HSE12 predicts that cubic EuPo (No. 225) has a total magnetic moment per atom of 3.5 μ_B/atom.